Simulation summary

HSE06 gives NbPd12Al3 in P4/mmm a density of states within about 0.4 eV of the Fermi level of 0.330 states/eV per atom.
LDA gives Sb substituting for Si in Ti5Si3 in P63/mcm (1 in 18) a density of states within about 0.4 eV of the Fermi level of 0.748 states/eV per atom.